Computed values

Ti2Co2Pd2GaAl (#115) was studied in r2SCAN, where its total magnetic moment per atom equals 0.47 μB per atom. Mn6FeInO2 (#225) was studied in SCAN, where its total magnetic moment per atom equals 2.49 μB per atom.